Simulation summary

When LiZnPS4 in I-4 is calculated with r²SCAN, the crystallographic density D_x is 2.57 g/cm^3 and the atomization energy per atom is 3.40 eV/atom. We ran r²SCAN on Al1 Dy2 S1 in Cmcm and found that its E_form is -1.38 eV/atom.